First-principles data

| compound | space group | functional | remark | result |
|---|---|---|---|---|
| trigonal CaAlSnH | P3m1, no. 156 | PBEsol | doubtful: two programs disagree under PBEsol | mh* (harmonic average over directions) 0.158 mₑ |
| rhombohedral Mg3Zn4O7 | R3m, no. 160 | AM05 | - | mh* (harmonic average over directions) 0.879 mₑ |
| orthorhombic K2InGaH4 | Amm2, no. 38 | r²SCAN | doubtful | mh* (harmonic average over directions) 0.178 mₑ |
| orthorhombic SrZnC2N4 | Cmcm, no. 63 | PBEsol | - | mh* (harmonic average over directions) 1.572 mₑ; G_Hill 18.95 GPa; VRH Young's modulus 52.28 GPa; VRH Poisson's ratio 0.379; vL (polycrystal) 5.326 km/s; speed of sound (shear waves, polycrystal) 2.349 km/s |
| B4PAs2Sb | Pmm2 | r²SCAN | - | mh* (harmonic average over directions) 0.229 mₑ |
| tetragonal Cs2H2S | I4/mmm, no. 139 | PBEsol | doubtful | mh* (harmonic average over directions) 1.990 mₑ |
| trigonal BaSr2ZnSi2O8 | P-3m1, no. 164 | vdW-DF3-opt2 | doubtful | mh* (harmonic average over directions) 3.889 mₑ |
| orthorhombic Y2ScInN4 | Pmmm, no. 47 | WC | - | mh* (harmonic average over directions) 0.339 mₑ |
| monoclinic Mg2ZnCd3Se3Te3 | Cm, no. 8 | r²SCAN | - | mh* (harmonic average over directions) 0.296 mₑ; highest phonon frequency at q = 0 for the cell used in the calculation 242.4 cm^-1; excess enthalpy over a mechanical mixture of R3m MgCdSeTe and R3m ZnCdSeTe 0.366 meV/atom |
| orthorhombic ordered AlAs0.2Sb0.8 | Imm2, no. 44 | r²SCAN | - | mh* (harmonic average over directions) 0.310 mₑ |
| trigonal Sn2HfS3Se3 | P3m1, no. 156 | r²SCAN+D3(BJ)-ATM | - | mh* (harmonic average over directions) 0.347 mₑ |
| CuAgCdSiTe4 | I-4 | TASK | - | mh* (harmonic average over directions) 0.288 mₑ |
| MgCdSSe | P3m1 | WC | - | mh* (harmonic average over directions) 0.483 mₑ |
| trigonal Al2NP | P3m1, no. 156 | rSCAN | doubtful: the gap is so narrow that the bands may be inverted | mh* (harmonic average over directions) 0.422 mₑ |
| monoclinic Cs2ThCl4IBr | Cm, no. 8 | PBEsol | doubtful | mh* (harmonic average over directions) 4.583 mₑ |
| MgCdHgS3 | Imm2 | rMGGAC | - | mh* (harmonic average over directions) 0.518 mₑ |